Computed values

Crystal & Space group & Case & Functional & Remark & Result \\
\hline
polar orthorhombic Hf0.5Zr0.5O2 (space group Pca2_1) with 3.12% of the cations replaced by Gd and 3.12% by Ta & - & stress-free boundary conditions, one quasirandom Hf15Zr15GdTaO64 simulation cell, whole-cell polarization switching that swaps polar and spacer layers & r2SCAN+rVV10 & - & mean travel of the anions relative to the cations 0.574 Å; effective charge of an anion over its travel -1.96 e \\
gas-phase dissociative ionization e⁻ + tBuOH → (CH3)2COH + CH3⁺ + 2 e⁻ & - & parent molecule: tert-butanol & B2GP-PLYP-D3(BJ)//ωB97X-D3(BJ) & this method's mean absolute error is over its lab check's limit & thermochemical threshold energy at 0 K 13.27 eV \\
silylation channel of the gas-phase BCl3 + SiH4 reaction leading to BCl2SiH3 + HCl & - & - & ωB97X-D3(BJ) & - & reaction entropy at 298 K and 1 bar 35.5 J/(mol K); zero-point contribution to the reaction enthalpy -2.8 kJ/mol \\
homogeneous gas reaction in which AlF3 and Si2H6 swap ligands to yield AlHF2 and SiH3SiH2F & - & - & transition-state theory with Eckart tunneling on PBE0-D3(BJ)//ωB97X-D3(BJ) & not checked against measurements & log10 of the rate constant in cm³ molecule⁻¹ s⁻¹ (100 °C, high-pressure limit) -17.8; log10 of the rate constant in cm³ molecule⁻¹ s⁻¹ (200 °C, high-pressure limit) -16.9; log10 of the rate constant in cm³ molecule⁻¹ s⁻¹ (300 °C, high-pressure limit) -16.3; log10 of the rate constant in cm³ molecule⁻¹ s⁻¹ (400 °C, high-pressure limit) -15.9 \\
gaseous methylhydrazine (MeNHNH2) & - & N atom (bonded to 2 H and N), in the isolated-molecule limit & r2SCAN on r2SCAN+rVV10 geometries & - & Bader charge of N (ground state) -0.78 e; Bader charge of N (with the core hole, counting its charge) -0.89 e \\
β-Si3N4(10-10) after N → 3 F substitution at 4.5 sites/nm² on the clean surface & - & removal of one surface atom as SiF4(g), periodic surface cell, 1.32 nm² in area & HSE06//r2SCAN+rVV10 & not checked against measurements; a rebuilt layer, which a real surface needn't reach; an upper bound & removal energy (at the easiest site found, with any ligands taken from the surface) 5.36 eV \\
gas-phase oxidative addition of H2 to RhCl(CO) to form RhH2Cl(CO) & - & - & transition-state theory with Eckart tunneling on ωB97M-V//ωB97X-D3(BJ) & this method missed its lab check on rates; spin-contaminated; needs a change of spin, so may be far slower; may be far slower at low pressure & log10 of the rate constant in cm³ molecule⁻¹ s⁻¹ (100 °C, singlet path, high-pressure limit) -11.7; log10 of the rate constant in cm³ molecule⁻¹ s⁻¹ (200 °C, singlet path, high-pressure limit) -11.0; log10 of the rate constant in cm³ molecule⁻¹ s⁻¹ (300 °C, singlet path, high-pressure limit) -10.6; log10 of the rate constant in cm³ molecule⁻¹ s⁻¹ (400 °C, singlet path, high-pressure limit) -10.2 \\
wurtzite zinc oxide & #186 & As dopant on an O site, charge 0, spin 1/2, about Cs symmetry, nucleus: O with 4 Zn at 1.96 to 1.98 Å, 3.3 Å from the atom with the most spin, mean of 2 alike & DFT-HSE06 & - & isotropic ¹⁷O hyperfine coupling a -10.9 MHz; axial ¹⁷O hyperfine coupling b (A∥ = a + 2b) -4.35 MHz; quadrupole coupling eQVzz/h of ¹⁷O -0.96 MHz; field-gradient asymmetry η 0.70; net spin on the atom (in its Voronoi cell) 0.026 electrons; net s spin on the atom (in its PAW sphere) 0.002 electrons \\
gas-phase reaction InH3 → InH + H2 & - & - & PBE0-D3(BJ) & not checked against measurements & reaction enthalpy at 298 K 17.5 kJ/mol; reaction entropy at 298 K and 1 bar 109 J/(mol K) \\
clean (0001) surface of ruthenium & - & C atom (in CH3Zn; bonded to 3 H and Zn) of reacted ZnMe2 (split into CH3Zn (on Ru) and CH3 (on Ru)), θ = 0.99 nm⁻² & r2SCAN ΔSCF on r2SCAN+rVV10 geometries & its lab check passed, but had no case like this; other products may be lower; a charge-transfer final state, so the main line may lie higher & core-level C 1s binding energy (from the Fermi level, calibrated to one measured line) 282.81 eV \\
gas-phase dissociation Re(O)Me⁺ → ReMe⁺ + O & - & - & ωB97M-V//ωB97X-D3(BJ) & not checked against measurements; includes a large, rough spin-orbit shift; a ground state's spin is unsure & dissociation energy at 0 K 5.18 eV \\
HfO2:Ga,Ta (12.5 and 12.5 cat%, respectively) in the monoclinic P21/c phase & - & zero external stress, random alloy modelled by one Hf24Ga4Ta4O64 SQS & DFT-HSE06 & not checked against measurements & calculated band gap (counting any defect levels) 5.1 eV \\
cadmium sulfide & #186 & I1 stacking fault on (0001) & PBEsol on r2SCAN geometries & - & step in an electron's potential energy across the fault (going towards the cation face) -0.035 eV \\
interstitial C near the interface of SiO2 with the ±c faces of 4H-SiC & - & 2.1 Å into the amorphous SiO2 from interface 1, the Si face, (0001), of 4H-SiC against SiO2, bonded to 1 O at charge +2, bonded to 1 H + 1 O + 1 Si at charge -1 & DFT-HSE06 & one site in one model; the defect moves or rebonds away from this site & net spin moment (charge state +1) 1 μB; length of the C atom's shortest bond, to H (charge state +1) 1.083 Å; intrinsic atomic orbital (IAO) charge of the C atom (charge state +1) 0.16 e; largest Hirshfeld spin of one atom, on C (charge state +1) 0.59 μB \\
Co/Si-terminated CoSi2(110) with adsorbed NH3 & - & - & rev-vdW-DF2 & this method missed its lab check on binding energies & harmonic free energy of adsorption at 10 Pa (200 °C) 0.11 eV; harmonic free energy of adsorption at 10 Pa (300 °C) 0.33 eV; harmonic free energy of adsorption at 10 Pa (400 °C) 0.55 eV \\
gaseous RuOF2⁻ & - & doublet, anion of: difluorooxoruthenium & ωB97M-V//ωB97X-D3(BJ) & - & electronic energy of the quartet relative to the doublet 0.30 eV \\
substitutional N on the O site in amorphous In-Zn-O (In:Zn = 1:3) & - & O site with initial bond lengths O–Zn 1.97, 1.99, 2.06 Å and O–In 2.22 Å, Fermi level at the CBM, chemical potentials from ½N2 and ½O2 & DD-PBE0 & a learned potential made the glass; not checked against measurements, and a related check on crystals missed; a single hole may be bound too weakly; one site in one model & formation energy (charge 0) 4.77 eV \\
amorphous oxide with a metal composition of In:Ga:Zn = 4:2:3 & - & O atom (bonded to 3 In and 1 Zn; 2.47 Å from the defect) at interstitial H (charge -1; as H on metal; nearest metals Ga at 1.8 Å, In at 1.8 Å, Zn at 2.5 Å, In at 2.8 Å and Ga at 2.8 Å) & DFT-r2SCAN & not checked against measurements; a learned potential made the glass; usually not the lowest form at this charge; without the cell's charged background, about 0.2 eV higher per unit of positive charge; with the core hole its sign may differ & initial-state O 1s binding-energy shift (relative to its element's mean in the defect-free film) -0.14 eV; initial-state O 1s binding-energy shift (relative to the same atom without the defect) -0.24 eV \\
Si dangling bond back-bonded to three C atoms near the Al2O3/4H-SiC(0001) interface & - & in the 4H-SiC, 0.9 Å away from interface 1 with Al2O3, Si face (0001) & DFT-HSE06 & one site in one model & net spin moment (charge state +1) 0.00 μB; length of the Si atom's shortest bond, to C (charge state +1) 1.804 Å; intrinsic atomic orbital (IAO) charge of the Si atom (charge state +1) 1.21 e \\
amorphous oxide with a metal composition of In:Ga:Zn = 2:1:1 & - & In atom (bonded to 5 O at 2.05 to 2.20 Å), pristine, quenched model 7 & HSE06 on r2SCAN geometries & such values missed their lab check, which had only other elements; a learned potential made the glass; the sign means little, as η is near 1 & quadrupole coupling C_Q of ¹¹⁵In 144 MHz \\
CHOH(a) → CH(a) + OH(a) on the nickel (111) surface & - & - & r2SCAN+rVV10//rev-vdW-DF2 & the same calculation in rev-vdW-DF2 missed its lab check & activation barrier from the adsorbed reactant 0.65 eV \\
isolated slab with 6 metal-atom layers built from bulk ferroelectric Pca21 HfO2 in the (001) orientation & - & polar axis ∥ c, 1×2 cell (52 Å²), per cell: 2 OH⁻ added on the (+) face, as many H⁺ on the (−) face, 2 mid-film Hf replaced by Sm, 1 O vacancy & LDA on r2SCAN+rVV10 geometries & not checked against measurements; the doped film is only metastable; sensitive to the arrangement of H; its sign can depend on which middle layer the dopants took & change on doping in the vacuum-level step (polarization's positive face minus polarization's negative face) -1.39 eV \\
amorphous HfO2 (6.7 F nm⁻²) & - & reaction Hf(CH3)2* + 2 F* → Hf vacancy + HfF2(CH3)2(g) at a top Hf atom (originally bonded to 5 F and 1 O), periodic surface cell, 1.19 nm² in area & rev-vdW-DF2//r2SCAN+rVV10 & not checked against measurements; a state may be metastable; one patch of a glass that a learned potential made; the surface is metastable, as it has a lower form & desorption energy of the etch product 3.06 eV \\
intermediate 2 of the Si(OH)3-NHSiF3 + HF reaction (Si–N cleavage, aqueous, silicon nitride cluster model) & - & 3 further explicit waters, etchant at 1 mol/L, associative path; at this point: adduct & ωB97M-V/SMD//B3LYP-D4 & - & Si-N Wiberg bond order (bond to the leaving group) 0.28; intrinsic atomic orbital charge on the central Si 1.93 e; intrinsic atomic orbital charge on the leaving N -1.01 e; Si-F Wiberg bond order (new bond) 0.55 \\
Zr3Pd4 & #148 & r2SCAN-optimized geometry & PBEsol + Boltzmann transport with a constant mean free path & the same calculation in r2SCAN missed its lab check & apparent carrier density from the size of the mean Hall coefficient at 295 K 1.78 ×10²² cm⁻³; Hall mobility at 295 K per nm of mean free path 1.63 cm²/(V s) \\
[Ti(H3SiO4)(OH)3(H2O)2](aq) + H4SiO4(aq) = [TiO(H3SiO4)2(H2O)3](aq) + H2O & - & ligand, in any protonation state: silicate & r2SCAN-D4/SMD//B3LYP-D4 with no outer waters & not checked against measurements, and ωB97M-V/SMD's mean absolute error on binding constants is 8.1 log units & log10 of the equilibrium constant at 25 °C -0.8 \\
m-ZrO2(001)/a-SiO2 heterostructure & - & Si atom (bonded to 4 O at 1.61 to 1.64 Å; 5.7 Å into the amorphous SiO2 from the interface) in a stack & HSE06 ΔSCF & atoms' shifts narrowly missed their lab check; one small model of the interface; the frozen core made Si's shifts 12% too large in test molecules & core-level Si 2p binding-energy shift (relative to the mean line inside the amorphous SiO2) 0.24 eV \\
(110) surface of silicon with every outermost atom terminated by a single hydrogen atom & - & etch step (*Si)(*SiH)2SiH + HF(g) + NH3(g) → (*Si)(*SiH)2SiF + H2(g) + NH3(g) (HF replacing H, with NH3 as the proton's relay), simulation box with 1.25 nm² in-plane area & transition-state theory on r2SCAN+rVV10 & this method missed its lab check on barriers & log10 of the rate constant of crossing the barrier in s⁻¹ (from the adsorbed state, 25 °C) -2.1; log10 of the rate constant of crossing the barrier in s⁻¹ (from the adsorbed state, 250 °C) 3.4; log10 of the rate constant of crossing the barrier in s⁻¹ (from the adsorbed state, 600 °C) 6.3 \\
bare RuAl(110) surface & - & surface Ru atom (bonded to 6 Al and 4 Ru, and to O and C of the adsorbate; 0.1 Å above the adsorbate-free surface's top heavy atom; one of 2 alike) beside reacted Mo(CO)6 (split into C5MoO5 (on Al and Ru) and CO (on Al and Ru)), θ = 1.00 nm⁻² & r2SCAN ΔSCF on r2SCAN+rVV10 geometries & its lab check passed, but had no case like this; its calibration, in a metal, may not carry over; other products may be lower & core-level Ru 3d5/2 binding energy (from the Fermi level, calibrated to one measured line) 278.89 eV \\
gaseous Ta(NtBu)(OH)2 & - & name: (tert-butylimido)dihydroxotantalum & B2GP-PLYP-D3(BJ)//ωB97X-D3(BJ) & not checked against measurements & vertical ionization energy 7.33 eV; adiabatic ionization energy 6.78 eV; vertical electron affinity 0.79 eV; adiabatic electron affinity 0.89 eV; anion vertical detachment energy 0.95 eV \\
isolated indium adatom on an unsupported 2H-MoSe2 monolayer & - & - & DFT-HSE06 & not checked against measurements & binding energy of the free neutral atom to the sheet (positive if bound) 0.95 eV \\
amorphous oxide with a metal composition of In:Ga:Zn = 1:1:2 & - & O atom (bonded to 1 In, 1 Ga and 1 Zn; to 2 In and 1 Zn without the defect; 3.98 Å from the defect) at an O vacancy (charge 0; the missing O was bonded to 2 In and 1 Ga; nearest metals In at 2.0 Å, In at 2.4 Å, Ga at 2.6 Å, Zn at 3.1 Å and In at 3.8 Å) & DFT-r2SCAN & not checked against measurements; a learned potential made the glass; with the core hole its sign may differ & initial-state O 1s binding-energy shift (relative to its element's mean in the defect-free film) -0.74 eV; initial-state O 1s binding-energy shift (relative to the same atom without the defect) 0.10 eV \\